compound, space group, case, method, remark, result
gas-phase dissociative ionization e⁻ + Ru(CO)4(CNMe) → Ru(CO)3(CNMe)⁺ + CO + 2 e⁻, -, CNMe: methyl isocyanide, B2GP-PLYP-D3(BJ)//ωB97X-D3(BJ), not checked against measurements, thermochemical threshold at 0 K 8.42 eV
dissociation step *CCHCCHC → *CCHC + *CHC on the (0001) facet of Ru, -, -, optB88-vdW//rev-vdW-DF2, the same calculation in rev-vdW-DF2 missed its lab check, "ETS − EIS, with the adsorbed reactant as initial state 1.19 eV"
Mo(CH2CHCH) on the (110) surface of molybdenum, -, -, RPBE//rev-vdW-DF2, the same calculation in rev-vdW-DF2 missed its lab check, "ΔEf (vs. Mo(s), CH4(g), H2(g)) 3.95 eV"
(-201)-oriented freestanding β-Ga2O3 (C2/m) film 6 cation layers thick, -, "indexed on a 12.2 × 3.0 × 5.8 Å cell, 2×1 cell, with 2 × (O replaced by 2 F) on each face per 45 Å² cell", r2SCAN+rVV10, not checked against measurements, "surface energy per unit area (mean of both faces, relative to the crystal and free HF and H2O at 0 K) -0.10 J/m^2; energy relative to the bulk β (C2/m) phase and free HF and H2O at 0 K -22.4 meV per cation; reaction energy relative to the bare film per O replaced by 2 F, consuming HF and releasing H2O (negative if favorable) -1.941 eV; absolute difference in E_vac between the top and bottom surfaces 0.00 eV; change in ionization potential relative to the bare film (from the bulk VBM, averaged over both surfaces) 0.20 eV"
bare Co(0001), -, "reaction C6H17N2Si* + H2O → SiMe2(NMe2)2 + OH* at a full inhibitor layer of bis(dimethylamino)dimethylsilane (bound by SiMe2(NMe2)2 → SiC6H17N2* + ½ H2; 0.7 per nm²), 1.47 nm² cell, gas at 10 Pa", transition-state theory on optB88-vdW//r2SCAN+rVV10, r2SCAN+rVV10 missed its lab check on layers' densities and losses, "Arrhenius activation energy of the reaction from the adsorbed state at 250 °C 0.90 eV; log10 of the surface reaction rate constant relative to the adsorbed state, k in s⁻¹, T = 250 °C 2.7; log10 of the reverse rate constant in s⁻¹ at 250 °C -1.5; Arrhenius activation energy of the gaseous product's desorption step, 250 °C 1.15 eV; common logarithm of k_des in s⁻¹ for the volatile product at 250 °C 9.3; log10 of the fraction of impinging molecules that react at 250 °C -9.3"
amorphous carbon-doped silicon oxide (SiCOH) with a methyl/Si molar ratio of two thirds (represented by Si27C18O45H54), -, "one H2O molecule, at one cell's bottleneck, centred 1.61 Å from the nearest atom of the undisturbed glass, closest contact H to O 2.07 Å", transition-state theory on r2SCAN+rVV10, not checked against measurements; the glass is a bond-switching model; may hold only below about 10^5 Pa; a lower path may be missing; uncertain by an order of magnitude or more; a real film may be far more permeable, "log10 permeability coefficient (mol m⁻¹ s⁻¹ Pa⁻¹) for that cell at 25 °C, dilute gas -13.3"
clean Si(001)-2×1, -, "band of the rock of SiH2 bonded to Si (mixed with the wag of SiH2 bonded to Si; one mode per cell) at the reacting site after the step Si2H6(g) → Si2H5* + H* (at the two atoms of one dimer (bare Si and bare Ge)), 2.4 nm² cell", rev-vdW-DF2, the product may have lower forms, harmonic wavenumber 486 cm-1
monoclinic hafnium oxide, P21/c, "(H_i + N_i) complex, charge 0, atom: N with 1 H at 1.02 Å, 1 O at 1.49 Å and 4 Hf at 2.20 to 2.94 Å, part of the defect", r2SCAN ΔSCF, such values missed their lab check, "N 1s XPS chemical shift vs. N on the O site (q = -1) 3.68 eV; initial-state component of the N 1s XPS chemical shift, referenced to nitrogen substituting for oxygen in the -1 charge state 2.98 eV; N 1s XPS shift due to final-state effects (referenced to nitrogen substituting for oxygen in the -1 charge state) 0.70 eV"